{"compound": "Al4AsGaN4", "space_group": "I-4m2, tetragonal", "method": "MVS", "density of electronic states g(E) within roughly 0.2 eV on either side of the Fermi level [states/eV per atom]": 0.091}
{"compound": "GaIn3N2Sb2", "space_group": "Pm", "system": "+2.4% uniaxial strain along [001]", "method": "WC", "remark": "doubtful: the average over energy may be far from the value at the Fermi level itself, and can even change the other way", "density of electronic states g(E) within roughly 0.2 eV on either side of the Fermi level [states/eV per atom]": 0.332}